DFT results

compound & space group & case & theory & remark & result \\
\hline
triclinic CsRbBi2O5 & P1, triclinic & - & AM05 & - & calculated E_gap 0.98 eV \\
rhombohedral Sc4Pd2AuAg & R-3m, rhombohedral & neutral palladium antisite on the gold site, 32-atom simulation cell, with respect to the elemental phases & r2SCAN meta-GGA & - & E_f -0.13 eV \\
(100) tetragonal La2Au2Ga surface & P4/mbm, tetragonal & 7.9 Å thin film & r2SCAN+SOC & - & WF 3.17 eV \\
trigonal Hf2SnS5Se & P3m1, trigonal & phosphorus-on-selenium substitution, site fraction 1/4 & mBEEF & doubtful: the moment doesn't fit the electron count, so bands are partly filled on this k-mesh & M_tot per cell 0.750 μB; maximum local spin moment 0.158 μB \\